Calculations on CaBe$_{2}$P$_{2}$ (space group P$\bar{3}$m1, No. 164) with r2SCAN yield a formation energy of -0.9 eV/atom.
With HSE06, we obtain for the neutral point defect $\mathrm{V_{Sb}}$ in Cs$_{5}$CuSb$_{2}$ (space group R$\bar{3}$m, No. 166) (relative to the pure elements, supercell of 32 atoms) (remark: doubtful) a formation energy of 3.6 eV.
Calculations on V$_{4}$ZnAlC$_{2}$ (11$\bar{2}$0) (space group P$\bar{6}$m2, No. 187) (4.3-Å-thick slab) with LDA yield a calculated band gap of 0.0 eV.
Calculations on Ag$_{4}$Al$_{7}$ (space group P1, No. 1) with WC yield a density of states within about 0.4 eV of the Fermi level of 0.312 states/eV per atom.
With PBEsol, we obtain for Ti$_{4}$ZnGa$_{11}$ (space group P4mm, No. 99) an elastic constant C33 of 204.2 GPa, an elastic constant C44 of 67.13 GPa and a Poisson's ratio (Hill average) of 0.229.
With HSE06, we obtain for Cu substituting for W in WP2 (space group Cmc21) (1 in 12) a density of states within about 0.4 eV of the Fermi level of 0.121 states/eV per atom.
Calculations on the point defect $\mathrm{Sb_{Si}}$ (site 2 of 3) in ordered Ge$_{0.125}$Si$_{0.875}$ (space group I$\bar{4}$2m, No. 121) (1 in every 28 substituted) with LDA yield a calculated widest gap near the Fermi level of 0.456 eV and a calculated gap between filled and empty levels of 0.000 eV.
With rev-vdW-DF2, we obtain for the point defect $\mathrm{Zr_{Y}}$ (14-fold site) in Y$_{6}$NiIn$_{2}$ (space group P$\bar{6}$2m, No. 189) (1 in every 18 substituted) (remark: doubtful: it includes the strain energy of another functional's geometry) a substitution energy of 0.2 eV.
Calculations on Cs2MgI4 (space group I4/mmm) with PET-OMAD-S (machine-learned potential) yield an elastic constant C11 of 25.27 GPa, an elastic constant C12 of 4.23 GPa, an elastic constant C13 of 6.89 GPa, an elastic constant C33 of 24.60 GPa and an elastic constant C44 of -0.04 GPa.
Calculations on V$_{5}$MoMn$_{4}$ (101) (space group P4/mmm, No. 123) (11.3-Å-thick slab) with PBEsol yield a surface energy of 3.6 J/m2.
Calculations on the point defect $\mathrm{Ge_{Al}}$ (site 2 of 5) in Ti$_{2}$NbAl$_{9}$ (space group C2/m, No. 12) (1 in every 27 substituted) with PBEsol yield a density of states within about 0.4 eV of the Fermi level of 0.336 states/eV per atom.
Calculations on ZnSe (11$\bar{2}$0) (space group R3m, No. 160) (9.9-Å-thick slab) with HSEsol yield an electron affinity of 3.6 eV. Measurements on ZnSe (F-43m) find an electron affinity of 4.09 eV (300 K).